Simulation summary

Calculations on Y(Al) in aluminum nitride (uncharged defects, mean over crystal directions) with r²SCAN + T-matrix and Boltzmann transport (remark: this method missed its lab check) yield a defect concentration at which κ_latt(300 K) is 10% below its defect-free value of 2.4e+18 per cm³ and a defect concentration at which κ_latt(300 K) is 50% below its defect-free value of 5.1e+19 per cm³.

Calculations on Ca(Si) in 4H-silicon carbide (orientation-averaged, quasicubic silicon position in the 4H lattice, net charge +1, 3 unpaired e⁻, free-carrier scattering not included) with HSE06 (partly with r²SCAN force constants) + T-matrix and Boltzmann transport (remark: the same calculation in r2SCAN missed its lab check on dopants that give free carriers; the defect's scattering is probably a little low; leaves out scattering by the defect's spin or reorientation; from a small supercell, whose images affect the defect strongly) yield a defect concentration at which κ_latt(300 K) is 10% below its defect-free value of 1.2e+18 per cm³ and a defect concentration at which κ_latt(300 K) is 50% below its defect-free value of 3.6e+19 per cm³.

Calculations on Nb(Si) in silicon (q = -1, 2 unpaired spins, without phonon-carrier scattering) with HSE06 (partly with r²SCAN force constants) + T-matrix and Boltzmann transport (remark: the same calculation in r2SCAN missed its lab check on dopants that give free carriers; leaves out scattering by the defect's spin or reorientation; from a small supercell, whose images affect the defect strongly) yield a defect concentration at which κ_latt(300 K) is 10% below its defect-free value of 2.6e+18 per cm³ and a defect concentration at which κ_latt(300 K) is 50% below its defect-free value of 5.7e+19 per cm³.

Calculations on Mgᵢ in diamond (carbon) (q = +2, without phonon-carrier scattering) with HSE06 (partly with r²SCAN force constants) + T-matrix and Boltzmann transport (remark: the same calculation in r2SCAN missed its lab check on dopants that give free carriers; from a small supercell, whose images affect the defect strongly) yield a defect concentration at which κ_latt(300 K) is 10% below its defect-free value of 1.3e+18 per cm³ and a defect concentration at which κ_latt(300 K) is 50% below its defect-free value of 1.8e+19 per cm³.